First-principles data

r²SCAN predicts that Hf0.5Zr0.5O2:Y (Pca2₁, 6.25% cation-site substitution, 1.56% of O sites vacant for charge balance) (in-plane lattice fixed to the polar phase's (111) plane at +1% biaxial strain, most stable orientation of this phase, one Hf15Zr15Y2O63 special quasirandom structure) (remark: not checked against measurements) has a calculated band gap (counting any defect levels) of 3.88 eV.

RPBE on r2SCAN geometries predicts that an extra Sn atom in amorphous TaN (relaxed from the largest voids, mean over sites) (remark: not checked against measurements; a learned potential made the glass; the glass settled further at some sites) has a solution energy (against bulk Sn) of 2.01 eV.

HSE06 (partly with r2SCAN force constants) + T-matrix and Boltzmann transport predicts that N on C's site in C in Fd-3m (charge +1, no free-carrier scattering, 1e20 defects/cm³) (remark: the same calculation in r2SCAN missed its lab check on dopants that give free carriers) has a reduction of the lattice thermal conductivity at 300 K of 17 % and an added thermal resistivity at 300 K of 0.081 m K/kW.

r²SCAN predicts that F-doped amorphous In-Zn-O (one F_O, In:Zn = 1:1) (O site with nearest neighbors before doping at 1.92, 1.96, 2.04 Å (Zn) and 2.21 Å (In), EC − EF = 0, energies referred to ½F2 and ½O2) (remark: a learned potential made the glass; not checked against measurements; one site in one model; includes a lasting rearrangement of the glass) has a formation energy (charge +1) of -1.78 eV.

GGA-PBEsol predicts that a (111) SrTiO3/LaScO3 perovskite SL (bilayer period of 3 + 1 cation planes, mechanically free, symmetry P1) (remark: not checked against measurements) has a lowest zone-center optical phonon (40-atom cell, no LO-TO splitting) of 48 cm-1 and a highest zone-center optical phonon (40-atom cell, no LO-TO splitting) of 800 cm-1.

transition-state theory on rev-vdW-DF2//r2SCAN+rVV10 gives the reaction Hf-O-H* + SiCl4 → Hf-O-SiCl3* + HCl (next cycle's ligand exchange; following O-H* + HfCl4 → O-HfCl3* + HCl and then O-HfCl3* + H2O → O-HfCl2(OH)* + HCl and then O-HfCl2(OH)* + H2O → O-HfCl(OH)2* + HCl and then O-HfCl(OH)2* + H2O → O-Hf(OH)3* + HCl; the grafted Hf is bonded to one O and one OH of the surface) on low-cristobalite SiO2(101) with 4.9 single silanol groups per square nanometre (A = 1.63 nm² per surface cell) (remark: r2SCAN+rVV10 missed its lab check on barriers) a log10 of the rate constant of crossing the barrier in s⁻¹ (from an intermediate, 300 °C) of 5.3 and a log10 of the rate constant of crossing the barrier in s⁻¹ (from an intermediate, 400 °C) of 6.3.

rev-vdW-DF2 predicts that the reaction IrF6* + SiH3* → IrF5* + SiH3F* on Si-terminated IrSi(011) (axes b < a < c) (remark: this method puts whole depositions too far uphill) has a reaction energy (each species adsorbed separately) of -1.00 eV.

r²SCAN gives Al on Si's site in CoSi2 in Fm-3m a Bader charge of Al of 2.20 e, a magnetic moment of Al of 0.0 μB, a relaxation volume of 3.1 Å³, a shortest Al-Co distance of 2.37 Å and a shortest Al-Si distance of 2.66 Å.

r²SCAN gives Ta substituting for Si at the (011) twin boundary in C54 TiSi2 (substituting for Si 2.0 Å from the boundary plane, one solute atom per 1.13 nm², with a the shortest axis and c the longest) (remark: not checked against measurements) a segregation energy from a substitutional site in bulk TiSi2 (negative if bound) of 0.05 eV.

transition-state theory on rev-vdW-DF2//r2SCAN+rVV10 (no better than guessing on published processes) predicts that the initial uptake of pentakis(dimethylamido)tantalum after the inhibitor (dimethylamino)trimethylsilane (100 Pa; a layer with a one-molecule gap in each cell wherever it stays, which leaves SiOCH with none) on Cu(111) (bare) versus SiOCH, represented by methylated amorphous SiO2 with 2.8 Si–CH3 and 1.4 OH per nm² (precursor partial pressure 10 Pa) (remark: this method missed its lab check on sticking probabilities; first steps on ideal surfaces, not a film's selectivity; one patch of a glass that a learned potential made; the slab may have a lower form; this approach missed its lab check on selectivity; uptake on Cu(111) may be too high) has a log10 of the uptake rate on Cu(111) over that on SiOCH (150 °C) of -0.9, a log10 of the uptake rate on Cu(111) over that on SiOCH (250 °C) of -1.8 and a log10 of the uptake rate on Cu(111) over that on SiOCH (350 °C) of -2.2.

r2SCAN+rVV10 gives HCOOH adsorbed on TiN(111) with a full monolayer of NH at the next N lattice sites (adsorbed as the whole molecule, 1.08 per square nanometre) (remark: not checked against measurements; an idealized termination) an adsorption energy (negative if bound) of -0.57 eV.

optB88-vdW//rev-vdW-DF2 gives Mo(NH)(PF3)3* → Mo(PF3)3* + NH* on the Mo/N-terminated β-Mo2N(001) surface (remark: the same calculation in rev-vdW-DF2 missed its lab check) an activation barrier from the adsorbed reactant of 0.56 eV.

r2SCAN+rVV10//rev-vdW-DF2 predicts that CH2OH/Ru(0001) with 1.9 EtCp nm⁻² preadsorbed (in-plane cell area 1.59 nm²) (remark: the same calculation in rev-vdW-DF2 missed its lab check on clean surfaces) has a formation energy (against CH4(g), H2O(g) and H2(g)) of 0.88 eV.

scalar-relativistic ωB97M-V predicts that an isolated pair of neutral C and Te atoms (lowest electronic state found, relative to the separate atoms) (remark: not checked against measurements) has an interaction energy (0.15 Å apart) of 10230.6 eV, an interaction energy (0.2 Å apart) of 5965.6 eV, an interaction energy (0.25 Å apart) of 3712.4 eV, an interaction energy (0.3 Å apart) of 2441.1 eV, an interaction energy (0.35 Å apart) of 1693.4 eV and an interaction energy (0.4 Å apart) of 1226.6 eV.

optB88-vdW//rev-vdW-DF2 predicts that the reaction CH3OH* → CH2OH* + H* on Si-terminated TaSi2(10-12) (remark: the same calculation in rev-vdW-DF2 missed its lab check) has an activation barrier from the adsorbed reactant of 1.39 eV and an energy of the transition state relative to the gas-phase reactant of 0.77 eV.

transition-state theory on PBE0-D3(BJ) predicts that the gas-phase reaction BMe2(NEtMe) → BMe2(NHMe) + C2H4 (remark: not checked against measurements) has a log10 of the high-pressure rate constant in s⁻¹ (200 °C) of -24.2, a log10 of the high-pressure rate constant in s⁻¹ (300 °C) of -17.6 and a log10 of the high-pressure rate constant in s⁻¹ (400 °C) of -12.9.